Calculated properties

PaU2S6 (Immm); DFT (r2SCAN); states at the Fermi level 0.32 per eV per atom
Mg2Pd2Y (No. 139); DFT (r2SCAN); states at the Fermi level 0.45 per eV per atom
B2CrIr2Ti (No. 189); DFT (r2SCAN); states at the Fermi level 0.31 per eV per atom
AgCe5Sn3 (No. 193); DFT (r2SCAN); states at the Fermi level 0.71 per eV per atom
Al4GePd3Sr2 (No. 115); DFT (r2SCAN); states at the Fermi level 0.51 per eV per atom
Ca2CuPd4Sb3 (No. 115); DFT (r2SCAN); states at the Fermi level 0.44 per eV per atom
AuC2Cr4Ga (No. 187); DFT (r2SCAN); states at the Fermi level 0.42 per eV per atom
Cu3Au-type Cu3Pt; DFT (r2SCAN); states at the Fermi level 0.39 per eV per atom